Computed values

Task: estimate the DFT (PBE) result for a dimer-reconstructed surface with H–Si–Si(O)–Br units, strained by +1 percent.
Answer: strain and crowding energy 0.92 eV per dimer and ionisation energy 5.26 eV

Task: estimate the DFT (PBE) result for a surface composed of H3C–Si–S–Si–OCH3 dimers.
Answer: strain and crowding energy 0.98 eV per dimer

Q: What does DFT (PBE) give for a surface of H2N–Si(O)–S–Si–OH dimer units strained to ε = +0.5%?
A: The strain and crowding energy is 0.49 eV per dimer and the ionisation energy is 4.45 eV.

Q: What does DFT (PBE) give for H2N–Si–CH2–Si–CH3 dimers?
A: The strain and crowding energy is 0.93 eV per dimer.